| Crystal | Symmetry | System | Method | Remark | Result |
|---|---|---|---|---|---|
| amorphous In-Ga-Zn oxide (In:Ga:Zn = 5:1:6) | - | H atom (neighbours Zn at 1.60 Å (which has 3 O), Zn at 1.69 Å (4 O); nearest O at 2.27 and 2.57 Å) at an O vacancy with one H 2.4 Å away (charge 0; as H on metal; the missing O was bonded to 2 In and 2 Zn; the metals nearest to the vacant site are In at 1.8 Å, In at 2.0 Å, In at 2.5 Å, Zn at 2.5 Å and Zn at 2.8 Å) | LAK on r2SCAN geometries | a learned potential made the glass; it may ionize in a larger cell; this form is never the stable one in HSE06 | net s spin on the atom (in its PAW sphere) 0.016 electrons |
| cubic scandium oxide | - | Pt_i migration, path: the lowest for long-range travel, charge +2 | DFT (r2SCAN) | a rival form or path lies close; not checked against measurements | lowest principal value of the saddle's elastic dipole less the ground state's orientation average (positive if it expands the crystal) -2.8 eV; middle principal value of the saddle's elastic dipole less the ground state's orientation average (positive if it expands the crystal) 8.5 eV; highest principal value of the saddle's elastic dipole less the ground state's orientation average (positive if it expands the crystal) 14.5 eV |
| Mo(110), with half a layer of O in threefold hollows (2×1) | - | band of the antisymmetric N-H stretch of NH2 bonded to Mo and N (one mode per cell) at the reacting site after the step N2H4 → NHNH2* + H* (N2H4 dissociates at a bond to H), 1.1 nm² cell | rev-vdW-DF2 | not checked against measurements; the product may have lower forms | infrared intensity (per cell, field normal to the surface) 0.2 km/mol |
| hydroxylated m-HfO2(-111) with terminal and bridging OH coverages of 2.3 and 2.3 nm⁻² | - | C atom (bonded to N and 3 C; one of 2 alike) of intact adsorbed Mo(NtBu)2(NMe2)2, coverage 0.57 per nm² | HSE06 ΔSCF on r2SCAN+rVV10 geometries | not checked against measurements | core-level C 1s binding-energy shift (relative to C bonded to N and 3 C in gaseous Mo(NtBu)2(NMe2)2) -0.06 eV |
| gas-phase protolysis NbH3Cp2 + HCOOH → NbH2(HCOO)Cp2 + H2 | - | - | ωB97X-D3(BJ) | - | Nb-O distance (new bond in the first product) 2.16 Å; Nb-O Mayer bond order (new bond in the first product) 0.65; Hirshfeld charge on the Nb in the first product 0.56 e; H-H distance (new bond in the second product) 0.76 Å; H-H Mayer bond order (new bond in the second product) 1.00 |
| interstitial H in amorphous In-Si oxide (In:Si = 14:1) | - | charge -1, as a hydroxyl whose O is bonded to In at 2.21 Å, In at 2.28 Å, In at 2.44 Å, with the next O 2.2 Å from H | DFT (r2SCAN) | a learned potential made the glass; this method's wavenumbers just missed their lab check | harmonic O-H stretch wavenumber 3709 cm-1; O-H bond length 0.967 Å; Bader charge of H 0.56 e |
| TaN | P-62m | Mo on Ta's site, the lowest of the inequivalent sites, rich limits set by the pure elements or spontaneous vacancies, ignoring other compounds | PBEsol on r2SCAN geometries | not checked against measurements; may not be converged with the cell's size | solution energy (Ta-rich, Mo from bulk Mo) 1.66 eV; solution energy (N-rich, Mo from bulk Mo) -1.02 eV |
| Ru45Ta30N25 (amorphous) | - | melt-quenched | DFT (PBEsol) | a learned potential made the glass | density of states at the Fermi level 0.63 states/(eV atom) |
| a-InGaZnO (In:Ga:Zn = 2:1:1) | - | O atom (bonded to 1 In, 1 Ga and 1 Zn; 2.97 Å from the defect) at an O vacancy with one H 2.6 Å away (charge -1; as H on metal; the missing O was bonded to 2 In and 2 Zn; the metals nearest to the vacant site are Zn at 1.6 Å, In at 1.9 Å, In at 2.1 Å, Zn at 2.5 Å and Zn at 3.5 Å) | DFT (r2SCAN) | such values missed their lab check; a learned potential made the glass; metals trap two of the electrons, and in HSE06 such forms are almost never as stable as charge +1 | quadrupole coupling C_Q of ¹⁷O 5.40 MHz; field-gradient asymmetry η 0.34 |
| In3AlAs4 | P-43m, no. 215 | Ag_In, an ordered alloy | hybrid DFT (HSE06) | a charge may not be stable | lowest stable charge -2 e |
| SiH3CH3 adsorbed on Si-terminated tetragonal MoSi2(112) precovered with 2.4 (CH3)3CN per nm² | - | 1.65 nm² cell | rev-vdW-DF2 | - | C-H bond length within the adsorbate 1.10 Å; C-Si bond length within the adsorbate 1.88 Å; longest Si-H bond length within the adsorbate 1.50 Å |
| amorphous In-Ga-Zn oxide (In:Ga:Zn = 1:3:2) | - | O atom (bonded to 1 In, 1 Ga and 1 Zn; 3.25 Å from the defect) at an O vacancy (charge +2; the missing O was bonded to 2 Ga; nearest metals Ga at 1.6 Å, Ga at 2.7 Å, Zn at 2.8 Å, Ga at 3.1 Å and In at 3.5 Å) | LAK on r2SCAN geometries | such values missed their lab check; a learned potential made the glass; includes a lasting rearrangement of the glass | quadrupole coupling C_Q of ¹⁷O 4.17 MHz |
| CaF2(111) | - | reaction Ca(Me2amd)* + F* + H(Me2amd)(g) → Ca(Me2amd)2* + HF(g) (Me2amd = N,N'-dimethylacetamidinate) at a top Ca atom (originally bonded to 7 F), 1.52 nm² cell | HSE06-D3(BJ)//r2SCAN+rVV10 | not checked against measurements; a state may be metastable | reaction energy of the ligand's uptake 1.04 eV |
| Hf diffusion along the Σ11 (113)[1-10] symmetric tilt grain boundary in fcc Ir | - | - | DFT (r2SCAN) | this method missed its lab check | migration barrier of the pair of substitutional Hf and a vacancy on Ir sites (along [1-10]) 2.11 eV; migration barrier of the pair of substitutional Hf and a vacancy on Ir sites (along [33-2]) 3.03 eV |
| the reactant complex of the gas-phase ligand exchange Hf(N(CH3)2)3Cp + AlH3 → HfH(N(CH3)2)3 + AlH2Cp | - | singlet | PBE0-D3(BJ)//ωB97X-D3(BJ) | not checked against measurements | enthalpy at 298 K relative to the separated reactants -164.2 kJ/mol |
| Ge(110) with H termination away from the reaction site | - | reaction GeH3Cl(g) → GeH3* + Cl* (dissociative adsorption) at two bonded surface atoms (bare Ge and bare Ge), 1.36 nm² cell | r2SCAN+rVV10 | not checked against measurements | adsorption energy before reaction (negative if bound) -0.46 eV; reaction energy (from the separated reactants to the product) -2.01 eV |
| aqueous acid attack by H3O⁺ on cluster-modeled SiO2 (Si(OH)2F-OSi(OH)3) with hydrolytic Si-O bond rupture | - | 4 further explicit waters, etchant at 1 mol/L, associative path | ωB97M-V/SMD//B3LYP-D4 | this method missed its lab check; probably too high, as the hydronium must stay beside the bond | Gibbs energy of the product complex relative to the separated reactants (25 °C) 41.9 kJ/mol |
| As atom with a dangling bond and two back bonds to Ga near the boundary between Al2O3 and As-terminated (001) GaAs | - | 0.7 Å into the GaAs from interface 1, the upper As-terminated (001) face of GaAs against Al2O3, total charge 0, reaction: among the atoms of As• + HCl, a step that breaks Cl-H and forms As-H and Al-Cl | r2SCAN+rVV10 | one path at one site in one model; a more direct path may be much lower; not checked against measurements | forward barrier 0.18 eV |
| interstitial H near the interface of Si3N4 on the polar faces of Al0.25Ga0.75N | - | 5.7 Å into the amorphous Si3N4 from interface 2, the N face, (000-1), of Al0.25Ga0.75N against Si3N4, bonded to 1 N at charge +1, bonded to 1 Si at charge -1 | hybrid DFT (HSE06) | one site in one model; the defect moves or rebonds away from this site; its depth differs with its charge | net spin moment (charge state -1) 0.00 μB; length of the H atom's shortest bond, to Si (charge state -1) 1.459 Å; intrinsic atomic orbital (IAO) charge of the H atom (charge state -1) -0.18 e |
| NbN (niobium nitride) | P-6m2, no. 187 | Y diffusion by exchange with a vacancy, on Nb's site, paired with a vacancy of Nb | RPBE on r2SCAN geometries | the same calculation in r2SCAN missed its lab check | activation energy of diffusion at a fixed vacancy concentration 2.21 eV |
| wurtzite GaN | P63mc | Sc on Ga's site next to interstitial H, charge -1 | DFT (r2SCAN) | such values missed their lab check | initial-state N 1s binding-energy shift from the perfect crystal (one atom 2.0 Å from the defect's centre) -0.90 eV; initial-state N 1s binding-energy shift from the perfect crystal (mean over 2 atoms 2.1 Å from the defect's centre) -1.14 eV; initial-state N 1s binding-energy shift from the perfect crystal (one atom 3.0 Å from the defect's centre, the lower in value of 2 sorts there) -0.73 eV; initial-state N 1s binding-energy shift from the perfect crystal (mean over 2 atoms 3.0 Å from the defect's centre, the higher in value of 2 sorts there) -0.51 eV; initial-state N 1s binding-energy shift from the perfect crystal (one atom 3.1 Å from the defect's centre) -0.91 eV |
| bare rutile SnO2(110) | - | C atom (in C2H6N; bonded to 3 H and N; one of 2 alike) of reacted HfCp(NMe2)3 (split into C9H17HfN2 (on O) and C2H6N (on Sn)), coverage 0.78 per nm² | r2SCAN on r2SCAN+rVV10 geometries | other products may be lower | Bader charge of C (ground state) 0.32 e; Bader charge of C (with the core hole, counting its charge) -0.78 e; adsorbate's gain of Bader electrons with the core hole (which overstates the charge transfer) 0.18; range of the initial-state C 1s shifts over the like atoms (highest less lowest) 0.10 eV |
| Ni-decorated Σ5 (210)[001] symmetric tilt GB in face-centred cubic Al | - | interstitial, 5.61 solute atoms per nm² | PBEsol + Landauer transport | the same calculation in r2SCAN missed its lab check on pure metals' clean boundaries; may not be converged | specific resistance added to the clean boundary's 0.12 fΩ m²; specific resistance 0.506 fΩ m²; mean electron reflection probability 43.0 %; Landauer conductance per area 0.8503 ×10¹⁵ S/m² |
| cubic lanthanum oxide | - | B_O | hybrid DFT (HSE06) | - | distance from the B atom to its nearest neighbour, O (charge +5) 1.38 Å; displacement of the B atom from the lattice site (charge +5) 3.02 Å; distance from the B atom to its nearest neighbour, O (charge +4) 1.38 Å; displacement of the B atom from the lattice site (charge +4) 3.14 Å; distance from the B atom to its nearest neighbour, O (charge +2) 1.39 Å; displacement of the B atom from the lattice site (charge +2) 2.51 Å |
| single Ni atom adsorbed on W(110) at a biaxial strain of −1.5% | - | - | r2SCAN+rVV10 | not checked against measurements | hopping diffusion barrier in the easiest direction 0.505 eV |
| beta-gallium oxide | C2/m, no. 12 | Pt_Ga, charge +1, on the Ga site with 6 O at 1.94 to 2.07 Å, atom: O with 2 Ga at 1.86 to 1.97 Å and 1 Pt at 2.01 Å, 2.0 Å from the defect | r2SCAN ΔSCF | such values missed their lab check | core-level O 1s binding-energy shift (relative to the same site in the perfect crystal) 0.78 eV; core-level O 1s binding-energy shift (relative to the mean over O's sites in the perfect crystal) 0.55 eV; initial-state part of the O 1s shift (relative to the same site in the perfect crystal) 1.12 eV; final-state (screening) part of the O 1s shift (relative to the same site in the perfect crystal) -0.34 eV |
| CH3NC(CH3)O* + O* -> CH3C(O)NCH2* + OH* on Co (0001) | - | - | rev-vdW-DF2 | - | C-H distance in the transition state (breaking bond) 1.45 Å; H-O distance in the transition state (forming bond) 1.20 Å; magnitude of the transition state's imaginary frequency (rigid slab) 1264 cm-1; net Bader charge on the adsorbate in the transition state -1.42 e; zero-point correction to the forward barrier -0.15 eV |
| reaction Rh(MeCp)* → Rh* + (MeCp)* on Rh(211) | - | - | harmonic transition-state theory on r2SCAN+rVV10//rev-vdW-DF2 | the same calculation in rev-vdW-DF2 missed its lab check on barriers; an adsorbate's ring lies on the surface, and has nearly left its metal; the slab's lower magnetic state isn't used | log10 of the forward rate constant in s⁻¹ (200 °C) 7.2; log10 of the forward rate constant in s⁻¹ (300 °C) 8.1; log10 of the forward rate constant in s⁻¹ (400 °C) 8.8 |
| Si2CN4 (silicon carbodiimide nitride) | Aea2, no. 41 | Ni_Si | r2SCAN with HSE06 band edges | such peaks were too low in GaN; this method missed its lab check on levels | emission peak if radiative (hole capture at charge -2) 2.35 eV |
| Si (silicon) | - | Al_Si-S_Si associate, net spin 0 μB at charge +1 and 1 μB at charge 0 | DFT (r2SCAN) | this method missed its lab check | transition level above valence band (+1/0) 0.59 eV; transition level below conduction band (+1/0) 0.18 eV |
| a-InGaZnO (In:Ga:Zn = 1:3:6) | - | Ga atom (bonded to 4 O; 2.55 Å from the defect) at interstitial H (charge -1; as H on metal; nearest metals Zn at 1.6 Å, Zn at 1.8 Å, Ga at 2.5 Å, Zn at 3.1 Å and In at 3.2 Å) | HSE06 on r2SCAN geometries | such values missed their lab check; a learned potential made the glass; usually not the lowest form at this charge | quadrupole coupling C_Q of ⁷¹Ga -20.7 MHz |
| dissociation of adsorbed NH3 into adsorbed NH2 and H on the N-covered, Si-terminated NbSi2(10-12) surface (5.9 N nm⁻²) | - | 1.53 nm² cell | harmonic transition-state theory on RPBE//rev-vdW-DF2 | the surface itself rearranges; the layer rearranges into a lower form than its reference; an adsorbed state may be short-lived; the layer has a lower arrangement that the search missed; counts from the reactant's rearranged layer; the top may be too high, as its layer is in a higher form than the reactant's | log10 of the forward rate constant in s⁻¹ (200 °C) -0.1; log10 of the forward rate constant in s⁻¹ (300 °C) 2.0; log10 of the forward rate constant in s⁻¹ (400 °C) 3.5 |